First-principles data

crystal, symmetry, system, method, calculated band gap [eV], experimental value
molybdenum diselenide (MoSe2), P2_1/m, -, r²SCAN+rVV10, 0.00, "MoSe2 (2H, P63/mmc): band gap = 1.1 eV (bulk, indirect)"
D019 Mg0.25Cd0.75, -, -, DFT (PBE), 0.00, "band gap = 0 eV (DO_19, a metal, no gap)"
(11-20)-oriented NbSi2C3 surface, P3m1, slab thickness = 4.7 Å, DFT (LDA), 0.00, -
Zn2HfGeO6, R3, -, HSE06@PBE, 4.98, -